DFT results

When an intermediate of the gas-phase ligand exchange Zr(N(CH3)2)4 + BH3 → ZrH(N(CH3)2)3 + BH2N(CH3)2 (singlet state, old and new bonds both present) is calculated with ωB97X-D3(BJ), the entropy at 298 K and 1 bar relative to the separated reactants is -179.3 J/(mol K), the Zr-B distance (additional bond between the two reactants) is 2.45 Å, the Zr-B Mayer bond order (additional bond between the two reactants) is 0.27, the Zr-H distance (additional bond between the two reactants) is 2.29 Å, the Zr-H Mayer bond order (additional bond between the two reactants) is 0.13 and the total Hirshfeld charge on the first reactant's atoms is 0.23 e.
When HCOOH(ads) → COOH(ads) + H(ads) on Mo(321) at a PhEt precoverage of 1.2 nm⁻² (1.67 nm² cell, PhEt: ethylbenzene) is calculated with RPBE//rev-vdW-DF2, the activation barrier from the adsorbed reactant is 0.47 eV and the reverse activation barrier from the separately adsorbed products is 1.09 eV.
We ran rev-vdW-DF2 on the reaction Ru(acac)2(CO)2* + O* → Ru(acac)2(CO)* + CO2* on Ru(10-15) precovered with 5.9 O per nm² (1.69 nm² cell, acac: acetylacetonate) (remark: this method missed its lab check on clean surfaces' barriers; the layer rearranges into a higher form than its reference, and a lower one may exist; the search may have missed a lower arrangement of the layer; the barrier may be too low, as DFT didn't follow the whole path; DFT didn't follow the whole path) and found that its activation barrier from the separately adsorbed reactants is 1.86 eV.
When the gas-phase silylation WH2Cp2 + Si2Cl6 → WH(SiCl3)Cp2 + SiHCl3 is calculated with ωB97M-V//ωB97X-D3(BJ) (remark: not checked against measurements; part of the path wasn't followed, so the barrier may be higher), the activation enthalpy at 298 K (from separated reactants, singlet path) is 73.1 kJ/mol.
We ran HSE06 on an Ag interstitial defect (Ag_i) in ceria (CeO2) in Fm-3m (remark: a lower state may be missing; less sure for a partly filled d or f shell; r2SCAN misplaces the host's 4f levels; a charge may not be stable; the host's gap may be too narrow; this method missed its lab check) and found that its transition level above valence band (+3/+2) is 0.92 eV, its transition level below conduction band (+3/+2) is 2.71 eV, its transition level above valence band (+2/+1) is 0.95 eV and its transition level below conduction band (+2/+1) is 2.67 eV.
We ran r2SCAN on the F-43m AlP host with beryllium incorporated at 1.56% of the aluminum lattice positions (3.8×10²⁰ cm⁻³) (periodic arrangement of neutral dopant atoms, cell size and shape as in the undoped r2SCAN bulk) (remark: the same calculation in HSE06 missed its lab check) and found that its change from spin-orbit coupling in the optical effective mass (undoped host with as many holes in rigid bands) is 8 %.
We ran LAK ΔSCF on r2SCAN geometries on an In atom (neighbours O at 2.03, 2.03 and 2.10 Å; H at 1.73 Å; nearest metal Zn at 3.25 Å; 1.73 Å from the defect) at an O vacancy holding one H (charge +1; as H on metal; the missing O was bonded to 2 In and 2 Zn; nearest metals Zn at 2.0 Å, In at 2.1 Å, In at 2.1 Å, Ga at 3.7 Å and Ga at 3.7 Å) in amorphous oxide with a metal composition of In:Ga:Zn = 5:1:6 (remark: not checked against measurements; a learned potential made the glass; includes a lasting rearrangement of the glass; without the cell's charged background, about 0.2 eV higher per unit of positive charge) and found that its core-level In 3d binding-energy shift (relative to its element's mean in the defect-free film) is -0.06 eV.
We ran harmonic transition-state theory on rev-vdW-DF2 on the reaction Al(CH3)* → Al* + CH3* on Al/Co-terminated CoAl(110) precovered with 7.7 Al(CH3) per nm² (in-plane cell area 0.91 nm²) (remark: this method missed its lab check on clean surfaces' barriers; no saddle, and the path may rise further) and found that its log10 of the forward rate constant in s⁻¹ (200 °C) is -10.8, its log10 of the forward rate constant in s⁻¹ (300 °C) is -6.4, its log10 of the forward rate constant in s⁻¹ (400 °C) is -3.2 and its log10 of the backward rate constant in s⁻¹ (300 °C, per site at unit coverages) is 9.9.